DFT (LDA) gives alpha-Na<sub>2</sub>UO<sub>4</sub> a hole eff. mass (directional harmonic avg.) of 3.538 m_e.

HSEsol predicts that CsGaBr<sub>6</sub> (P1, #1) (remark: doubtful) has a hole eff. mass (directional harmonic avg.) of 1.791 m_e.

r2SCAN+D3(BJ) gives C<sub>12</sub>H<sub>12</sub>Cl<sub>4</sub>N<sub>2</sub>Pd (P-1, #2) (remark: doubtful) a hole eff. mass (directional harmonic avg.) of 2.337 m_e.

DFT-r2SCAN gives Ca<sub>2</sub>ZrPdO<sub>6</sub> (Fm-3m, #225) (remark: doubtful) a hole eff. mass (directional harmonic avg.) of 1.935 m_e.

TM predicts that LiCN (Pnma, #62) (remark: doubtful) has a hole eff. mass (directional harmonic avg.) of 5.206 m_e.

GLLB-SC gives WOBr4 (I4) a hole eff. mass (directional harmonic avg.) of 0.844 m_e.

DFT-PBEsol gives Ba<sub>2</sub>Sc<sub>2</sub>O<sub>5</sub> (C2/m, #12) (remark: doubtful) a hole eff. mass (directional harmonic avg.) of 1.900 m_e.

GLLB-SC gives Mg<sub>3</sub>TeSe<sub>2</sub> (Immm, #71) ((010) plane strained biaxially by +2%, remaining dimensions unchanged) a hole eff. mass (directional harmonic avg.) of 0.567 m_e.

PBEsol+D3(BJ) gives cubic RbCdF<sub>3</sub> (remark: doubtful) a hole eff. mass (directional harmonic avg.) of 0.960 m_e.

HLE17 predicts that K<sub>2</sub>CN<sub>2</sub> (C2/m, #12) (remark: doubtful) has a hole eff. mass (directional harmonic avg.) of 4.106 m_e.

SCAN predicts that wurtzite BeSe has a hole eff. mass (directional harmonic avg.) of 0.456 m_e.

mBJ predicts that Ga<sub>2</sub>Al<sub>3</sub>AsSb<sub>4</sub> (Cm, #8) (+2% [010] uniaxial strain, lateral dimensions fixed) has a hole eff. mass (directional harmonic avg.) of 0.184 m_e.

v2-sregTM gives TlMgSbBr<sub>6</sub> (P312, #149) (external pressure of 1 GPa) a hole eff. mass (directional harmonic avg.) of 1.870 m_e.

rVV10 gives C<sub>16</sub>H<sub>28</sub>N<sub>2</sub>O<sub>2</sub>Hg (C2, #5) a hole eff. mass (directional harmonic avg.) of 5.089 m_e.

DFT-r2SCAN predicts that Mg<sub>2</sub>SnS<sub>4</sub> (Fd-3m, #227) (remark: doubtful) has a hole eff. mass (directional harmonic avg.) of 0.427 m_e.

DFT (LDA) gives AlGa3S4Cl4 (Cm) (remark: doubtful) a hole eff. mass (directional harmonic avg.) of 1.518 m_e.

r2SCAN+D3(BJ) gives Bi<sub>4</sub>Ge<sub>3</sub>O<sub>12</sub> (I4/mmm, #139) a hole eff. mass (directional harmonic avg.) of 1.260 m_e.

DFT-HSE06 gives Y<sub>5</sub>AgSe<sub>8</sub> (I-4, #82) (remark: doubtful) a hole eff. mass (directional harmonic avg.) of 1.640 m_e.

PBEsol+D3(BJ) predicts that GaAl<sub>4</sub>P<sub>4</sub>As (I-4, #82) has a hole eff. mass (directional harmonic avg.) of 0.302 m_e.

DFT-r2SCAN predicts that MgPb<sub>4</sub>Se<sub>5</sub> (R-3m, #166) has a hole eff. mass (directional harmonic avg.) of 0.163 m_e.

SCAN predicts that RbTaI<sub>6</sub> (R-3m, #166) has a hole eff. mass (directional harmonic avg.) of 1.431 m_e.

r2SCAN+D3(BJ) gives XeC<sub>2</sub>O<sub>4</sub>F<sub>2</sub> (C2/m, #12) (remark: doubtful) a hole eff. mass (directional harmonic avg.) of 4.996 m_e.

DFT-r2SCAN gives SrCaPd2O6 (Amm2) (-2.4% uniaxial strain along [010], other dimensions held) a hole eff. mass (directional harmonic avg.) of 2.108 m_e, a ΔE vs. the undeformed cell of 7.533 meV per atom and an axial stress under uniaxial loading (tensile positive) of -8.202 GPa.

r2SCAN+D3(BJ) gives C10H4F2O2S (Pnma) (at 1.5 GPa) a hole eff. mass (directional harmonic avg.) of 5.988 m_e.

DFT-r2SCAN predicts that SrLa<sub>2</sub>Nb<sub>2</sub>O<sub>9</sub> (I4/mmm, #139) (remark: doubtful) has a hole eff. mass (directional harmonic avg.) of 2.435 m_e.

r2SCAN+D3(BJ) predicts that C18H16S2 (P21/c) (at 4.5 GPa) (remark: doubtful) has a hole eff. mass (directional harmonic avg.) of 2.526 m_e.

optB88-vdW predicts that VNbO5 (P4/nmm) has a hole eff. mass (directional harmonic avg.) of 2.260 m_e.

r2SCAN+rVV10 gives ZrSn2PtS8 (P3m1) (+2% uniaxial strain along [1-100]) a hole eff. mass (directional harmonic avg.) of 2.247 m_e, a ΔE vs. the undeformed cell of 3.650 meV per atom and an axial stress under uniaxial loading (tensile positive) of 2.721 GPa.

rev-vdW-DF2 gives SiI<sub>3</sub>At (Pmn2<sub>1</sub>, #31) a hole eff. mass (directional harmonic avg.) of 0.960 m_e.

DFT-r2SCAN gives Cd2As3I (C2/c) (+1% biaxial strain in the (010) plane) a hole eff. mass (directional harmonic avg.) of 0.575 m_e, a ΔE vs. the undeformed cell of 0.946 meV per atom and a mean in-plane normal stress in the tension-positive convention of 0.666 GPa.

GLLB-SC predicts that wurtzite-derived orthorhombic ZnSnN<sub>2</sub> (Pna2<sub>1</sub>, #33) has a hole eff. mass (directional harmonic avg.) of 0.257 m_e.

r2SCAN+D3(BJ) gives C10H6Ga2F4N4 (C2/m) (remark: doubtful) a hole eff. mass (directional harmonic avg.) of 5.133 m_e.